{"compound": "Cd4HgTe5", "space_group": "R3m, no. 160", "system": "+1.5% shear, axes [11-20] and [0001]", "method": "PET-MAD-S 1.6 (machine-learned potential)", "strain energy [meV atom⁻¹]": 0.226, "shear stress [GPa]": 0.137}
{"compound": "AsClSr2", "space_group": "R-3m, no. 166", "method": "TM", "average volume per atom [Å3/atom]": 30.5}
{"compound": "Sc2SnSeS3", "space_group": "Cm", "method": "HSE", "E_f [eV/atom]": -1.60}
{"compound": "RbZn4P3", "space_group": "R-3m", "method": "PET-OMat-S+D3(BJ) (machine-learned potential)", "isotropic shear modulus μ (Hill approximation) [GPa]": 30.99, "VRH-averaged elastic modulus E [GPa]": 78.34, "elastic modulus C11 [GPa]": 115.7, "elastic modulus C12 [GPa]": 42.61, "elastic modulus C13 [GPa]": 27.03, "elastic modulus C33 [GPa]": 83.56}
{"compound": "ScY2AlO6", "space_group": "C2/m", "method": "SG4", "me* [m₀]": 0.90}
{"compound": "AlPdRhZn", "space_group": "P4mm, no. 99", "system": "lattice parameters set to RhPdZnGa values", "method": "BEEF-vdW", "basal-plane ρλ [10⁻¹⁶ Ω m²]": 12.13, "ρλ along the c-axis [10⁻¹⁶ Ω m²]": 20.67}
{"compound": "AuPdPt10", "space_group": "C2/m, no. 12", "method": "GGA-PBEsol", "aggregate compressional wave velocity VP [km s⁻¹]": 4.163, "S-wave velocity of the polycrystalline material [km s⁻¹]": 1.776, "Debye temperature from elastic constants [K]": 241.6}
{"compound": "BeHgTe3Zn", "space_group": "Imm2, no. 44", "method": "GLLB-SC", "hole effective mass (harmonic mean over directions) [m₀]": 0.199}